At the MACE-MPA-0 (machine-learned potential) level, a sheet of TaWTeS3 shows an E_mix (reference: TaWS4 and TaWTe4 sheets of the same type) of -3.676 meV/atom.